DFT results

Formula  System  Method  Remark  Critical recoil energy [eV]  Ratio of threshold recoil energy to frozen-atom removal energy
initially bare W(110), then modified (added F: 4.7 per nm²)  recoil ejection of W from the surface, kick along the outward normal to the W atom, which has 10 W-W and 1 W-F bonds to the surface and lies 1.59 Å below the highest atom, 0.85 nm² cell at 0 K  r2SCAN molecular dynamics  this method missed its lab check on differences between elements' cohesive energies; the free atom's calculated spin isn't the real one's; it probably has to squeeze past another atom  11.1  1.17
(100)-oriented copper with 1.0 × 10¹⁴ chlorine atoms/cm² added to its bare surface  recoil ejection of Cu from the surface, Cu pushed directly away from the surface along its normal, 8 Cu-Cu and 1 Cu-Cl bonds holding it, 1.67 Å beneath the uppermost atom, 1.01 nm² cell at 0 K  r2SCAN molecular dynamics  this method missed its lab check on differences between elements' cohesive energies; it probably has to squeeze past another atom  5.20  1.19
(100)-oriented molybdenum with 10.1 × 10¹⁴ nitrogen atoms/cm² added to its bare surface  recoil ejection of N from the surface, T = 0 K, cell area A = 0.79 nm², outward recoil ⊥ surface, outermost N bound to 5 substrate Mo atoms  r2SCAN molecular dynamics  this method missed its lab check on differences between elements' cohesive energies  7.77  1.06